Calculated properties

Q: What does r2SCAN give for Li3Ir2Pd [P-6m2, #187]?
A: The D_calc is 10.63 g/cc, the E_compound − E_competing phases is 28 meV/atom, the cohesive energy of the solid is 4.14 eV/atom and the N(E_F) is 0.55 per eV per atom.